Sc4CuAuZnAl (R3m), 1 + 1 superlattice
functional: r2SCAN
density: 5.935 g/cm3
avg. NN distance rNN: 2.823 Å
a: 4.722 Å
unit-cell parameter c: 23.15 Å
mean interatomic distance between copper and its 14 nearest neighbouring atoms: 3.066 Å
mean interatomic distance between gold and its 14 nearest neighbouring atoms: 3.107 Å

ReAuGa2 (Pmma)
functional: r2SCAN
remark: doubtful: it relaxed to a cell whose proportions differ from the given one's by over 8%
DOS within ~0.4 eV of EF: 0.473 states/eV per atom

InGaAsSb (P2221)
functional: LDA
heat of formation: -0.15 eV atom⁻¹

RhSnPb (Cmce), 1 + 1 superlattice
functional: PBEsol
heat of formation: -0.25 eV atom⁻¹